Formula; System; Method; Remark; Core-level Si 2p binding-energy shift (relative to the mean line inside the Si without the defect) [eV]
Hf0.5Zr0.5O2 on Si(001) with an interfacial SiO2 layer; "Si atom (bonded to 4 O at 1.57 to 1.70 Å; 3.5 Å from the defect's centre; 0.9 Å into the amorphous Hf0.5Zr0.5O2 from the SiO2/Hf0.5Zr0.5O2 interface nearest the channel's lower face) at an O vacancy (charge +2; 2.3 Å into the amorphous SiO2 from the SiO2/Hf0.5Zr0.5O2 interface nearest the channel's lower face) in a stack"; HSE06 ΔSCF; "atoms' shifts narrowly missed their lab check; one small model of the interface; includes a wider rearrangement of the stack; atoms move off their sites; the frozen core made Si's shifts 12% too large in test molecules; includes this model's interface dipole"; 3.65